Computed values

Within the RPA on the volume (on PBEsol's orbitals), Mg3PoSe2 [#44] is found to have a V_RPA of 28.98 Å³ per atom.

Ce2Mo2C3 [C2/m] was studied in r2SCAN, where its cell volume per atom equals 15.2 Å³ per atom.